Computed values

Sr₂Cu₂MgO₂Se₂ in I4/mmm by GGA-PBEsol → electron effective mass 0.18 electron masses
CdCN₂ (cadmium carbodiimide) in R3̄m, -1.6% (0001) biaxial strain by HSE → electron effective mass 0.66 electron masses
NaHg₂GaS₄ in I4̄2m by SOGGA → electron effective mass 0.12 electron masses
LiCa₄TaNb₂O₁₂ in I4/mmm by r²SCAN → electron effective mass 0.77 electron masses
SrPbHf2O6 in P4/mmm by rev-vdW-DF2 (remark: doubtful) → electron effective mass 0.47 electron masses
Pb₂LaTaO₆ in R3̄ by GGA-PBEsol → electron effective mass 0.46 electron masses
Pt4P2O9 in Pnma by r²SCAN → electron effective mass 0.82 electron masses
CS₂ (carbon bisulfide) in Pnma by rev-vdW-DF2 (remark: doubtful) → electron effective mass 1.65 electron masses